DFT results

DFT (PBEsol) gives the (11-26) surface of Zr9O2N4 in P-3c1 a workfunction of 2.99 eV.

DFT (r2SCAN) gives Pt$_{3}$Si$_{2}$Tm(121) surface in Imma, orthorhombic a workfunction of 4.54 eV.

r²SCAN+rVV10 gives CsGaP(001) surface in Immm, orthorhombic a workfunction of 1.79 eV.

DFT (r2SCAN) predicts that the (081) surface of Nb5B6 in Cmmm has a workfunction of 4.50 eV.

DFT (r2SCAN) gives BCNiZr(001) surface in P4/nmm, tetragonal (spin polarisation off) a workfunction of 4.05 eV.

DFT (r2SCAN) gives Er$_{2}$FeIr$_{3}$(10$\bar{1}$0) surface in P6$_{3}$/mmc, hexagonal a workfunction of 3.67 eV.

DFT-LDA predicts that a (011) slab of trinickel boride (Ni$_{3}$B) in Pnma, orthorhombic (spin polarisation off) has a workfunction of 5.19 eV.

DFT (r2SCAN) gives Ge$_{2}$PtZr(102) surface in P4/nmm, tetragonal a workfunction of 4.60 eV.

DFT (r2SCAN) predicts that A15 GeMo$_{3}$(211) surface has a workfunction of 4.24 eV.

DFT (r2SCAN) gives the (001) surface of ZrNbP in Pnma a workfunction of 3.93 eV.

DFT (r2SCAN) gives the (510) surface of Zr4Cu2In5 in C2/m a workfunction of 4.16 eV.

DFT (r2SCAN) gives FeMoTa$_{4}$(131) surface in Cmmm, orthorhombic a workfunction of 4.70 eV.

DFT (r2SCAN) predicts that Hf$_{6}$In$_{2}$N(02$\bar{2}$1) surface in P$\bar{3}$m1, trigonal has a workfunction of 3.93 eV.

DFT-LDA gives NNb$_{3}$(120) surface in Pnma, orthorhombic a workfunction of 3.84 eV.

r²SCAN+rVV10 predicts that the (111) surface of LaPt in Cmcm has a workfunction of 3.03 eV.

DFT (r2SCAN) gives the (112) surface of Ta4AlGe in I422 a workfunction of 4.08 eV.

DFT (r2SCAN) gives the (001) surface of Pt2Al in Pnma a workfunction of 4.84 eV.

DFT (PBEsol) gives ordered W$_{0.875}$Mo$_{0.125}$(01$\bar{1}$5) surface in R$\bar{3}$m, rhombohedral a workfunction of 4.34 eV.

DFT (r2SCAN) gives Ge$_{4}$Hf$_{2}$Ti$_{3}$(111) surface in Pnma, orthorhombic a workfunction of 4.24 eV.

DFT-LDA predicts that the (11-1) surface of HfZr2O in C2/c has a workfunction of 3.74 eV.

DFT (r2SCAN) gives half-Heusler MgPtSb(100) surface a workfunction of 4.49 eV.

DFT (r2SCAN) gives gamma-BeCu(110) surface a workfunction of 5.13 eV.

DFT (r2SCAN) predicts that CaNi$_{2}$P$_{2}$(001) surface in I4/mmm, tetragonal (spin polarisation off) has a workfunction of 2.49 eV.

DFT (r2SCAN) predicts that LuRh$_{2}$Tl(211) surface in Fm$\bar{3}$m, cubic has a workfunction of 3.74 eV.